formula & symmetry & case & method & remark & result \\
\hline
W2VMo & Fm-3m & on the lattice of Nb2VMo & DFT-PBEsol & - & density of states within about 0.2 eV of the Fermi level 0.475 states/eV per atom; mean Fermi velocity 6.620 10⁵ m/s \\
W4S3Se5 & P3m1, No. 156 & - & rev-vdW-DF2 & - & volume 19.5 Å³/atom \\
In3Al2As4Sb & R3m, No. 160 & - & DFT-r2SCAN & - & formation energy -0.39 eV/atom \\
B2CSe & I-42d & - & DFT (LDA) & - & elastic constant C13 115.1 GPa; elastic constant C33 426.9 GPa; elastic constant C44 224.2 GPa; Poisson's ratio (Hill average) 0.149; longitudinal speed of sound in a polycrystal 9.729 km/s; transverse speed of sound in a polycrystal 6.249 km/s \\
Nb2Co & I4/mcm & - & vdW-DF3-opt2 & - & volume 15.3 Å³/atom \\
VAgZn2 & P4/mmm, No. 123 & - & DFT-HSE06 & - & theoretical band gap 0.00 eV \\
La6Sb2AsTe3 & C2/m, No. 12 & - & DFT-r2SCAN & - & formation energy -1.76 eV/atom \\
AsSb3Se4Te2 & Pm & - & vdW-DF3-opt1 & - & formation energy -0.14 eV/atom \\
Cs3Au2Br & Immm, No. 71 & - & PET-OMat-S (machine-learned potential) & - & formation energy -0.86 eV/atom \\
SrCa3Ge4 & Cm & +1% uniaxial strain along [100] & DFT-r2SCAN & - & volume 25.9 Å³/atom \\
NiAuIn4 & P4/mmm & - & vdW-DF-cx & doubtful & density of states within about 0.4 eV of the Fermi level 0.415 states/eV per atom \\
MgFePt2 & P4/mmm, No. 123 & (001) biaxial strain, ε = -0.5% & revTPSS & - & density of states within about 0.2 eV of the Fermi level 0.483 states/eV per atom; mean Fermi velocity 5.495 10⁵ m/s; spin polarisation near the Fermi level -42.64 %; largest spin moment on one atom 3.063 μB; energy relative to the unstrained cell 0.666 meV/atom; mean in-plane stress, positive in tension -1.290 GPa \\
BaBi2O4 & C2/m, No. 12 & under an applied pressure of 4.5 GPa & HSE06+D3(BJ) & without LO-TO splitting & highest zone-center phonon 694 cm-1 \\
Ti3SSe3Te2 & P3m1, No. 156 & - & rVV10 & - & lowest optical phonon at the zone centre (negative if imaginary) 18.66 cm⁻¹ \\
ZrRh2 & Fd-3m & on the lattice of ZrCo2 & vdW-DF-cx & - & density of states within about 0.2 eV of the Fermi level 0.851 states/eV per atom \\
SnB2TiS6 & R-3, No. 148 & (0001) biaxial strain, ε = -0.5% & TM & - & theoretical smallest direct gap 0.361 eV \\